La2Ni3ZnSb4 (P-4m2) by BLYP (remark: doubtful: it includes the strain energy of another functional's geometry) -> ΔHf -0.47 eV atom⁻¹